Calculated properties

Compound  Symmetry  System  Method  E_f [eV]
LaFe4Al8  I4/mmm  neutral iron vacancy (V_Fe), 26 atoms per supercell, pure elements as reference  r2SCAN  1.78
CaMg2MnSe4  Fmmm  neutral calcium vacancy (V_Ca), 32 atoms per supercell, pure elements as reference  PBEsol  3.89